Compound, Space group, System, Theory, Remark, Result
Al, -, -1% biaxial strain in the (001) plane, r2SCAN meta-GGA, -, density of states N(E) averaged over approximately E_F ± 0.2 eV 0.341 states/eV per atom; mean carrier speed at the Fermi energy 15.48 10⁵ m/s; ⟨σ_∥⟩ (tension positive) -2.180 GPa
Pb₂SSe, No. 12, +1% biaxial strain in the (001) plane, DFT (PBEsol), -, strain energy 1.686 meV atom⁻¹; ⟨σ_∥⟩ (tension positive) 1.025 GPa
LiMg₆InO₈, No. 123, -, DFT (PBE), -, average volume per atom 10.1 A^3/atom
Cr₂TiS₄, No. 12, -, HSE06 hybrid DFT, -, net magnetic moment μ 0.86 μB per atom
ScInO₃, No. 155, -, DFT (PBEsol), -, min. optical phonon freq. at Γ (imag. as negative) 155.6 cm^-1
CdI2-type PdTe₂, -, at 6 GPa, DFT (PBE), -, relative volume change -8.123 %
SrHgPBr, No. 25, "+2% uniaxial strain along [010], other dimensions held", PBE+D3(BJ), doubtful, one-third of the trace of the high-frequency dielectric tensor 7.676; orientationally averaged refractive index in the long-wavelength limit 2.771
AlTaO₄, No. 115, -, r2SCAN meta-GGA, -, calculated band gap 3.50 eV
Ir2ZnSi2, P-3m1, +1.5% biaxial strain in the (0001) plane, PET-MAD-S 1.6 (machine-learned potential), -, average volume per atom 14.8 A^3/atom
Ta₂NbCo₉, No. 164, at 7.5 GPa, DFT-LDA, -, density of states N(E) averaged over approximately E_F ± 0.4 eV 1.026 states/eV per atom
CdSnGe₂O₇, No. 5, -1.6% biaxial strain in the (001) plane, DFT-LDA, -, calculated direct band gap 1.980 eV
InGa₇Se₈, No. 156, +1.2% shear strain between [1-100] and [0001], HSE06@PBE, -, calculated band gap 1.52 eV
Sn₅Si₃, No. 8, -, PET-MAD-S 1.6 (machine-learned potential), -, heat of formation 0.17 eV/atom
Hf2Ti2CN3, Pmm2, -, PET-MAD-S 1.6 (machine-learned potential), -, average volume per atom 10.8 A^3/atom
Ti₂S₃Se, -, two-dimensional crystal, RPBE, -, electron affinity 5.82 eV
VMoZn₆, No. 123, +2.4% biaxial strain in the (100) plane, PW91, -, density of states N(E) averaged over approximately E_F ± 0.2 eV 0.325 states/eV per atom
Ge₂SSe, No. 31, -1% biaxial strain in the (010) plane, rev-vdW-DF2, -, longest center-to-vertex distance in the S coordination polyhedron 2.483 Å
MgPtAgGa, No. 216, -, TPSS, -, density of states N(E) averaged over approximately E_F ± 0.2 eV 0.317 states/eV per atom; mean carrier speed at the Fermi energy 10.29 10⁵ m/s
MgPd₃, No. 65, -, DFT (PBE), doubtful, mean carrier speed at the Fermi energy 3.891 10⁵ m/s
D022 NbAl₃, -, at 6 GPa, PET-OMAD-S (machine-learned potential), -, average volume per atom 15.0 A^3/atom
TaNbV2O10, Pm, at 5 GPa, r2SCAN meta-GGA, -, reciprocal of the direction-averaged inverse hole effective mass 2.467 m0
In3GaN4, R3m, -, r2SCAN meta-GGA, -, average volume per atom 14.6 A^3/atom
TiWSi₄, No. 38, -1.2% biaxial strain in the (001) plane, r2SCAN meta-GGA, -, longest center-to-vertex distance in the W coordination polyhedron 2.706 Å; lattice strain Δd/d_0 of the (001) planes 1.395 %
GdPt₂P₂, No. 129, -, PBE+U, -, maximum site-projected spin moment 6.900 μB
CoCuTe₄, No. 14, -, DFT (PBEsol), -, unit-cell parameter a 6.408 Å; b-axis lattice constant 6.324 Å; length of lattice vector c 6.319 Å; crystallographic density D_x 8.211 g/cm³; mean nearest-neighbor separation 2.554 Å; conventional unit cell angle β 91.72 deg
NiO₈I₂, -, two-dimensional crystal, DFT (PBEsol), -, IP 7.94 eV
Sn2GeSi3N8, C2, -, DFT (PBE), doubtful, reciprocal of the direction-averaged inverse hole effective mass 1.536 m0
CoNi₃GeSi₃, No. 6, +1.2% biaxial strain in the (001) plane, MACE-MPA-0 (machine-learned potential), -, strain energy 2.676 meV atom⁻¹; ⟨σ_∥⟩ (tension positive) 2.832 GPa
rock-salt SnTe, Fm-3m, "+2% biaxial strain in the (110) plane, other dimensions held", DFT (PBEsol), -, mean nearest-neighbor separation 3.169 Å; shortest Sn nearest-neighbour distance 3.169 Å; longest center-to-vertex distance in the Sn coordination polyhedron 3.201 Å
CsPbCl₃, No. 38, -, PET-OMat-S (machine-learned potential), -, heat of formation -1.71 eV/atom
WMo₂S₄Se₂, No. 8, -, PET-OMat-S+D3(BJ) (machine-learned potential), -, average volume per atom 18.3 A^3/atom
SnGeSiTe6, Cc, -, HSE06@PBE, -, calculated band gap 0.81 eV